First-principles data

1. TiSe5 [Cmcm], +2.4% biaxial strain in the (010) plane: r²SCAN+rVV10 energy relative to the unstrained structure 10.91 meV atom⁻¹, mean in-plane stress (negative in compression) 2.957 GPa